{"formula": "Cs2RuBr2Cl4", "sg": "I4/mmm", "xc": "vdW-DF2", "net magnetic moment [μB per atom]": 0.22}